First-principles data

Crystal	Symmetry	Case	Functional	Remark	Result
CaAgAsO4	I-4	-	r²SCAN	-	calculated band gap 2.21 eV
CoRhIn2O8	P-1	-	r²SCAN	-	density of states within about 0.4 eV of the Fermi level 0.390 states/eV per atom; spin polarisation near the Fermi level -55.77 %; highest zone-centre vibration of the computed cell 696.9 cm⁻¹; largest spin moment on one atom 1.033 μB; energy of mixing from RhInO4 and CoInO4 in the P21/c structure -4.321 meV/atom
scandium tantalate	P2_1/c	-	vdW-DF3-opt1	-	volume 11.8 Å³ per atom
SrAuZn	Imma	-	r²SCAN	-	formation energy -0.46 eV per atom
BaCaPF	P4/nmm	-	GGA-PBEsol	-	elastic constant C33 43.96 GPa; elastic constant C44 12.20 GPa; Poisson's ratio (Hill average) 0.318; longitudinal speed of sound in a polycrystal 3.997 km/s; transverse speed of sound in a polycrystal 2.064 km/s; elastic Debye temperature 235.7 K
In2AlNP2	I-4m2	-	HISS	-	calculated smallest direct gap 1.202 eV; hole mass (harmonic mean over directions) 0.293 m_e
Na2CoSnO4	P2/m	-	r²SCAN	-	magnetic moment 0.38 μB per atom
CdHg4S3Te2	Cm	-	r²SCAN	-	formation energy -0.28 eV per atom
ordered In0.5Al0.5S	P-1	-	GW (G0W0@r²SCAN)	-	calculated band gap 1.11 eV
FrKF2	R-3m	-	GGA-PBEsol	-	lowest optical phonon at the zone centre (negative if imaginary) 63.13 cm⁻¹; mean electronic relative permittivity 2.410; long-wavelength refractive index (mean over directions) 1.552; birefringence (extraordinary less ordinary index) -0.037
LuCuCd	P6_3/mmc	-	optB88-vdW	-	formation energy -0.21 eV per atom
TaIr	I41/amd	-	r²SCAN-L	-	density of states within about 0.2 eV of the Fermi level 0.566 states/eV per atom; mean Fermi velocity 4.649 10⁵ m/s
MgCd3S2Se2	R3m	biaxial ε_∥ = -1%, (0001) plane	PET-OMat-S (machine-learned potential)	-	energy relative to the unstrained cell 1.616 meV/atom; mean in-plane stress, positive in tension -1.214 GPa
AgIn2Ga	Cm	-	HSE06	doubtful: it includes the strain energy of another functional's geometry	formation energy 0.05 eV per atom
RhAsSe	P2_13	(111) plane strained biaxially by +1.5%, remaining dimensions unchanged	GGA-PBEsol	-	energy relative to the unstrained cell 8.192 meV/atom; mean in-plane stress, positive in tension 4.874 GPa
BeZn2STe2	P6_3mc	biaxial ε_∥ = +3%, (11-20) plane	r²SCAN	-	energy relative to the unstrained cell 16.07 meV/atom; mean in-plane stress, positive in tension 3.529 GPa
Re3S5Te	Cm	-	r²SCAN+D3(BJ)	without LO-TO splitting	highest zone-center phonon 401 cm⁻¹
ScPtAg	I4mm	-	HSE06	-	formation energy -0.82 eV per atom
MgHfPtZn	F-43m	biaxial ε_∥ = +0.75%, (001) plane	MACE-MPA-0 (machine-learned potential)	-	energy relative to the unstrained cell 0.880 meV/atom; mean in-plane stress, positive in tension 1.094 GPa
TaNb3AsBi3	Pmm2	-	optPBE-vdW	-	density of states within about 0.2 eV of the Fermi level 0.308 states/eV per atom
Ga2AlB3N2P4	Cm	biaxial ε_∥ = +1.5%, (001) plane	GGA-PBEsol	without LO-TO splitting	highest zone-center phonon 901 cm⁻¹
ordered Mg0.25Hg0.75Te	P-4m2	-	N12-SX	-	calculated smallest direct gap 0.558 eV
ordered Sc0.5In0.5N	P4mm	-	r²SCAN	-	formation energy -1.02 eV per atom
RbGeO6I	P312	-	SevenNet-0 (machine-learned potential)	-	formation energy -1.13 eV per atom